Calculated properties

Task: estimate the PBEsol+DMFT result for tantalum on the molybdenum site in iridium molybdenum oxide (IrMoO5) (Amm2, No. 38) (sublattice concentration 1/4).
Answer: largest lasting moment of a d shell in the paramagnet 0.115 μB and largest instantaneous moment of a d shell 1.580 μB

Task: estimate the PET-OMat-S+D3(BJ) (machine-learned potential) result for CuAg2TaSSe3 (Cm).
Answer: shear modulus (Hill average) 15.49 GPa, Young's modulus (Hill average) 39.83 GPa, highest zone-centre vibration of the computed cell 374.9 cm⁻¹, energy of mixing from Ag3TaSSe3 and Cu3TaSSe3 in the R3m structure -7.798 meV/atom, Poisson's ratio (Hill average) 0.285 and longitudinal speed of sound in a polycrystal 2.940 km/s